First-principles data

| formula | system | theory | remark | minimum segregation energy over all sites, relative to a substitutional site in bulk Rh (negative if bound) [eV] |
|---|---|---|---|---|
| P solute at the Σ5(310)[001] STGB in fcc Rh | solute concentration at the boundary of 1 atom/0.91 nm² | DFT-r2SCAN | this method missed its lab check | -1.80 |